strontium titanate [R-3], (10-11)-oriented surface, 8.9 Å thick by DFT (PBEsol) → electron affinity (EA) 1.12 eV [measured: SrTiO3 (Pm-3m): electron affinity = 3.9 eV]
TaNb2As [I-4] by PET-OMAD-S (machine-learned potential) → isotropic shear modulus μ (Hill approximation) 63.48 GPa, modulus of elasticity (Hill average) 170.6 GPa, elastic constant C11 247.2 GPa, elastic constant C12 157.8 GPa, elastic constant C13 135.9 GPa, elastic constant C33 283.4 GPa
Pd2B [Pnnm], (010)-oriented surface, 7.6 Å thick by DFT (PBEsol) (remark: doubtful) → mean density of states in a window of roughly ±0.2 eV centred on E_F 0.297 states/eV per atom
Ti2IrAl3 [P63/mmc], Ru substituting for Ir, 1 in 6 by DFT (r2SCAN) → mean density of states in a window of roughly ±0.4 eV centred on E_F 0.624 states/eV per atom, spin polarisation of the electronic states near the Fermi level 15.68 %, total spin moment per cell 13.54 μ_B, maximum site-projected spin moment 1.002 μ_B